DFT results

At the r2SCAN+rVV10 level, the reaction Si-Si + NH3 → Si-NH2 + H-Si of one molecule with one Si-Si bond in SiOₓ glass (x = 1.75, simulated as Si40O70) (at one 2.37 Å bond picked for a low transition state, with the attacked Si bonded to 2 O and 2 Si, and the leaving Si to 3 O and 1 Si at angles of 103°, 112° and 117° to the bond, with the molecule beside it, before it reacts) (remark: the glass is a bond-switching model) shows a Si(attacked)–Si(leaving) distance of 2.35 Å, an interatomic distance from the attacked Si center to the N of the reacting molecule of 2.16 Å, a separation between the incoming molecule's N and the transferred H of 1.02 Å and a d(Si_leaving–H_transferred) of 3.19 Å. At the r2SCAN+rVV10 level, the reaction Si-Si + HCl → Si-Cl + H-Si of one molecule with one Si-Si bond in silicon-rich hydrogenated amorphous silicon nitride (SiN:H) with 13% H (modelled as Si52N56H16) (at one 2.43 Å bond picked for a low transition state, with the attacked Si bonded to 1 H, 2 N and 1 Si, and the leaving Si to 3 N and 1 Si at angles of 91°, 98° and 145° to the bond, in the product) (remark: the glass is a bond-switching model) shows a Si(attacked)–Si(leaving) distance of 3.41 Å, an interatomic distance from the attacked Si center to the Cl of the reacting molecule of 2.07 Å, a separation between the incoming molecule's Cl and the transferred H of 2.28 Å and a d(Si_leaving–H_transferred) of 1.45 Å.